Simulation summary

We ran r2SCAN+rVV10 with HSE06 band edges on P21/c Ag2SiS3(001) on P4/nmm BaZrN2(001) and found that its valence-band offset (film minus the substrate) is -1.81 eV and its conduction-band offset (film minus the substrate) is -1.28 eV.
When the orthorhombic InGaN₂ (100) [wurtzite (11-20)]/monoclinic InGa₃N₄ (010) [wurtzite (11-20)] heterojunction is calculated with r2SCAN+rVV10 with HSE06 band edges, the valence-band offset (film minus the substrate) is 0.0867 eV and the conduction-band offset (film minus the substrate) is -0.506 eV.
We ran r2SCAN+rVV10 on B2 HoHg (100)/tetragonal Ba₂OTe (001) (remark: this method failed a lab check: work of separation) and found that its W_sep is 0.754 J m⁻².
We ran r2SCAN+rVV10 on CuPd(110) on SrF2(110) (fluorite structure) (remark: this method failed a lab check: a work of adhesion's change between two substrates) and found that its W_sep is 0.580 J m⁻², its adhesion energy Wad (capped at twice the metal's surface energy) is 0.585 J m⁻² and its contact angle is 134 deg.